formula	space group	case	measured	method	remark	result
CuPt-ordered GaP₀.₅As₀.₅ (112̄0)	No. 160	t_film = 3.9 Å	-	PBE	-	CBM depth below vacuum 3.67 eV
HfNbAlC	P-6m2	Zr substituting for Nb (site 1 of 2), 8.33% Zr	-	r2SCAN	-	average DOS within approximately ±0.4 eV of the Fermi level 0.297 states/eV per atom
Ca₃Zn₃B₂N₆	No. 107	-	-	PBE	-	V/N 13.0 Å³ per atom
ordered Hf₀.₅Ti₀.₅N	No. 123	-	-	r2SCAN	-	V/N 10.6 Å³ per atom
Al4P2S3	P-6m2	-	-	r2SCAN+D3(BJ)	doubtful	average DOS within approximately ±0.4 eV of the Fermi level 0.159 states/eV per atom
Fe₃Ni₂	No. 12	-	-	PBEsol	-	V/N 10.9 Å³ per atom
ordered YScIn₀.₅Ga₀.₅N₃	No. 5	-	-	MACE-MPA-0 (machine-learned potential)	-	bulk modulus 135 GPa
Hf₂CoNiPt₂Si₄	No. 8	-	-	r2SCAN	-	calculated bandgap energy 0.00 eV
LiBC₅ (0 1 0)	No. 38	t_film = 11.5 Å	-	RPBE	-	E_vac − E_VBM 5.13 eV
HfZrAuGa₃	No. 160	-	-	rev-vdW-DF2	-	average DOS within approximately ±0.4 eV of the Fermi level 0.573 states/eV per atom
In₂ScGaZn₂O₈	No. 6	-	-	SevenNet-l3i5 (machine-learned potential)	-	V/N 12.6 Å³ per atom
Li₂SnN₂ (112̄0)	No. 164	t_film = 9.8 Å	-	rVV10	-	E_vac − E_VBM 4.56 eV
NiAl	No. 166	-	NiAl (Pm-3m): formation enthalpy = -117.6 kJ/mol, or -0.60927 eV/atom (298 K, solid alloy from solid Ni and Al)	PBEsol	-	enthalpy of formation -0.42 eV atom⁻¹
MgMnF₄	No. 65	neutral F-site vacancy (next to 1 Mg and 2 Mn), supercell size: 24 atoms	-	HSE06	doubtful	calculated largest gap near EF 2.260 eV
RbGdS₂ (112̄0)	No. 166	t_film = 4.1 Å	-	PBEsol	-	E_vac − E_VBM 4.97 eV
Ti₃MoSi₂C₆	No. 5	neutral C-site vacancy (site 1 of 3), supercell size: 36 atoms	-	LDA	-	average DOS within approximately ±0.4 eV of the Fermi level 0.482 states/eV per atom
RuIr (112̄0)	No. 187	t_film = 6.8 Å	-	PBEsol	-	average DOS within approximately ±0.2 eV of the Fermi level 1.409 states/eV per atom
CoPd	No. 164	-	-	LDA	-	cell parameter a 2.617 Å; cell parameter along the c axis 8.330 Å; density 11.11 g cm⁻³; mean nearest-neighbour distance 2.468 Å; shortest interatomic contact 2.367 Å
GeFe₂O₄	No. 227	Ga substitutional on Ge, 1/4 substitution	-	r2SCAN	doubtful: it includes the strain energy of another functional's geometry	energy of substitution -1.54 eV
AgInCuSn	Pmn21	(100) surface, 4.1 Å film	-	LDA	-	work function Φ 4.55 eV
ordered Zr₀.₅Ti₀.₅Si (1 0 0)	No. 11	t_film = 15.4 Å	-	r2SCAN	doubtful: it includes the strain energy of another functional's geometry	γ_surf 1.86 J/m^2
CoFe	No. 166	-	Fe0.5Co0.5 (alloy): ordered moment = 2.9 μB (for Fe, neutron diffraction)	LDA	-	maximum site-projected spin moment 2.895 μ_B
CaF₂	-	thin film exposing the (111) face, about 13 Å thick, with chlorine in place of the outermost fluorine	-	HSE06@PBE	-	calculated smallest direct gap 6.815 eV
InAl₆ (1 0 0)	No. 12	t_film = 9.4 Å	-	PBEsol	-	mean nearest-neighbour distance 2.810 Å; film thickness t from the outermost nuclear positions 9.310 Å; shortest interatomic contact 2.765 Å
HfZr2N3	P-3m1	(10-10) surface, 11.1 Å film	-	vdW-DF-C09	-	work function Φ 3.41 eV
CsRbGeF6	F-43m	-	-	PBE0@PBE	-	calculated largest gap near EF 9.094 eV; calculated energy gap between occupied and unoccupied states 9.094 eV
MgAg	R-3m	(11-20) surface, 4.5 Å film	-	EAM (force field)	-	γ_surf 0.75 J/m^2
Ta2Hf2CN3	P-6m2	Zr substituting for Hf, 1 in 8	-	r2SCAN	doubtful	energy of substitution 0.01 eV
HfTiN	No. 31	-	-	PBEsol	-	enthalpy of formation -1.41 eV atom⁻¹
fluorite-type AuGa₂ (1 1 1)	-	t_film = 10.5 Å	-	PBEsol	-	mean nearest-neighbour distance 2.628 Å; film thickness t from the outermost nuclear positions 8.710 Å; shortest interatomic contact 2.608 Å
ordered In₀.₅Ga₀.₅Se₀.₇₅Te₀.₂₅	No. 156	-	-	r2SCAN+D3(BJ)	-	calculated largest gap near EF 0.545 eV; calculated energy gap between occupied and unoccupied states 0.545 eV
K5Ba2Sb3	I4/mmm	(100) surface, 11.6 Å film	-	HSEsol	-	calculated bandgap energy 0.65 eV